- BeHgMg<sub>2</sub>S<sub>2</sub>Te<sub>4</sub>Zn<sub>2</sub> (P1): LDA (remark: doubtful: it includes the strain energy of another functional's geometry) energy of mixing from Mg2BeHgZn2Te6 and Mg2BeHgZn2S6 in the C2 structure 10.32 meV/atom